Calculated properties

We ran DFT-r2SCAN on Cu$_{2}$Ca$_{2}$PAs (space group P$\bar{6}$m2) (ε_[1$\bar{1}$00] = +1.6%, uniaxial) and found that its average transverse strain is -0.373 %.
When AgAlMo2Ru4 (space group R-3m) (under uniaxial strain of -1.2% in the [0001] direction) is calculated with DFT-r2SCAN, the average transverse strain is 0.352 %.
When Zn$_{2}$Ni$_{2}$NbTi (space group P$\bar{3}$m1) (ε_[1$\bar{1}$00] = +2%, uniaxial) is calculated with DFT-r2SCAN, the average transverse strain is -0.536 %.
We ran DFT-r2SCAN on In$_{2}$Sc$_{2}$S (space group R$\bar{3}$m) (ε_[11$\bar{2}$0] = -0.5%, uniaxial) and found that its average transverse strain is 0.124 %.